Calculated properties

Calculations on a (110) slab of tantalum osmium antimonide (TaOsSb) (≈13-Å-thick layer with the outermost Sb substituted by Bi, indices in the ordered crystal's lattice basis) with DFT-PBEsol yield an E_vac − E_F of 4.3 eV.
Calculations on bismuth sulfide (Bi3S4) in R-3m with HSE06+D3(BJ) yield a density of states within about 0.2 eV of the Fermi energy of 0.295 states/eV per atom.
Calculations on the (1 0 0) surface of cobalt gallium germanide (Co3Ga2Ge2) in Immm (3.9 Å thick film) with DFT (r2SCAN) yield a density of states within about 0.2 eV of the Fermi energy of 0.705 states/eV per atom.
With WC, we obtain for a neutral Ba interstitial in Ba3VO5 in I4/mcm (36-atom cell) a net μ_spin per cell of 6 μB and a maximum site-projected spin moment of 1.482 μB.
Calculations on P2WO8 in P-3m1 with r²SCAN+rVV10 yield a V/N of 12 A^3/atom.
With MACE-MPA-0 (machine-learned potential), we obtain for the (0 1 0) surface of silver bismuth telluride (Ag5BiTe6) in C2/m (18.6 Å thick film) a surface energy γ of 0.3 J/m².
With MACE-MPA-0 (machine-learned potential), we obtain for a neutral H_i center in ordered BaMg1.5Zn0.5 in R-3m (relative to the pure elements, supercell of 24 atoms) an E_f of -0.5 eV.
Calculations on the (1 1 0) surface of iridium rhodium zinc silicide (IrRhZnSi) in F-43m (8.4 Å thick film) with DFT (r2SCAN) yield a surface energy γ of 1.4 J/m².
Calculations on zirconium palladium germanide (Zr2PdGe2) in P4/mbm with DFT (LDA) (remark: doubtful: the average over energy may be far from the value at the Fermi level itself, and can even change the other way) yield a density of states within about 0.2 eV of the Fermi energy of 0.492 states/eV per atom.
With hybrid DFT (HSE06), we obtain for strontium platinum aluminum silicide (SrPtAl2Si) in I4mm (remark: doubtful: it includes the strain energy of another functional's geometry) a formation energy from the elements of -0.8 eV atom⁻¹.
Calculations on rubidium strontium tin selenide (Rb2SrSn2Se4) in C2/m with DFT (r2SCAN) yield a lattice constant a of 18.08 Å, a lattice constant b of 4.248 Å and a c lattice constant of 8.861 Å.
Calculations on a C_Si center in NiSi (nickel monosilicide) in Pmmn (1 of 16 replaced) with DFT (LDA) yield a density of states within about 0.4 eV of the Fermi energy of 0.292 states/eV per atom.
With DFT (r2SCAN), we obtain for RbMgBO3 in P2_13 an optical absorption threshold at 10 per micron of 6.820 eV, a 589 nm reflectivity of 5.424 %, an index of refraction n for 589 nm light of 1.607, an extinction coefficient κ (λ = 589 nm) of 0.000, an index of refraction n for 193 nm light of 1.874 and an extinction coefficient κ (λ = 193 nm) of 0.097.
With DFT (r2SCAN), we obtain for Pb substituting for Nb in A15 Nb3Pt in Pm-3n (1 in 24) a density of states within about 0.4 eV of the Fermi energy of 0.915 states/eV per atom.
Calculations on the (1 0 1) surface of V-Mo-Au compound V2MoAu in P4/nmm (9.0 Å thick film) with PET-OMat-S (machine-learned potential) yield a surface energy γ of 2.2 J/m².
Calculations on lanthanum palladium phosphide (La2Pd5P2) in P4/mmm with hybrid DFT (HSE06) yield a density of states within about 0.4 eV of the Fermi energy of 0.204 states/eV per atom.